DFT results

compound & space group & case & lab value & functional & remark & conduction-band effective mass [m_e] \\
\hline
CuScO$_3$ & Pbcm & - & - & r2SCAN & doubtful & 3.41 \\
YAgTe$_2$ & I$\bar{4}$2d & - & - & r2SCAN & - & 0.98 \\
ZrMgN$_2$ & P3m1 & - & - & BLYP & - & 0.88 \\
AlKSe$_2$ & I4/mcm & - & - & r2SCAN & - & 0.24 \\
zinc-blende BeTe & - & ε_[110] = +2.4%, uniaxial & - & WC & - & 0.36 \\
Ag$_5$Se$_2$Cl & C2/m & - & - & mBJ & - & 0.30 \\
ZnNa$_2$F$_4$ & I4/mmm & - & - & r2SCAN & - & 0.54 \\
FeK$_2$Se$_2$ & Ibam & - & - & HSE06 & - & 1.34 \\
KBa2O6I & R-3 & - & - & HLE16 & - & 1.19 \\
C9H8BrNO2 & P-1 & at 8 GPa & - & rVV10 & doubtful & 2.91 \\
chalcopyrite SnCdP$_2$ & - & (100) in-plane biaxial strain of -2% & unstrained SnCdP2 (I-42d): electron mass = 0.035 m_e (density-of-states) & r2SCAN & - & 0.08 \\
Ba2Si3O8 & C2/m & - & - & r2SCAN & - & 0.53 \\